First-principles data

1. AlN in the NaCl (B1) structure containing 4.17% boron on the metal sites, fully relaxed, single Al<sub>46</sub>B<sub>2</sub>N<sub>48</sub> SQS: r2SCAN (remark: the same calculation in r2SCAN+rVV10 missed its lab check) energy relative to the wurtzite phase 387.5 meV per formula unit
2. zinc-blende-type GaN alloyed with Sr and Sn at cation fractions of 8.33% and 8.33%, respectively, fully relaxed, single Ga<sub>40</sub>Sr<sub>4</sub>Sn<sub>4</sub>N<sub>48</sub> SQS: r2SCAN (remark: not checked against measurements) energy relative to the wurtzite phase 16.5 meV per formula unit